Task: estimate the rev-vdW-DF2 result for the band of the O-H stretch of hydrogen-bonded OH bonded to Si (the lower in wavenumber of 2 such; one mode per cell) at the reacting site after the step O-H* + Hf(OiPr)4 → O-Hf(OiPr)3* + iPrOH on hydroxylated α-cristobalite SiO<sub>2</sub>(101) (single silanols, 4.9 OH/nm²) (1.6 nm² supercell) (remark: the product may have lower forms).
Answer: average length of the stretching bonds 1.002 angstrom